{"compound": "Ca3Fe2Si3O12", "space_group": "Ia-3d", "method": "r2SCANh", "formation energy from the elements [eV/atom]": -2.95, "experiment": "formation enthalpy -5758.9 kJ/mol, or -2.9843 eV/atom (andradite, 298 K)"}
{"compound": "Na2ZnGe2S6", "space_group": "Cc", "method": "revPBE+D3", "lattice parameter along the a axis [Å]": 7.118, "b lattice parameter [Å]": 12.245, "lattice parameter c [Å]": 11.268, "lattice angle β [°]": 99.38}
{"compound": "phenakite-type BeLi2F4", "method": "r2SCANh", "calculated smallest valence-to-conduction band separation at the same k-point [eV]": 9.68}
{"compound": "rutile OsO2", "method": "BLYP", "spin moment at the Os site [μB]": 0.00}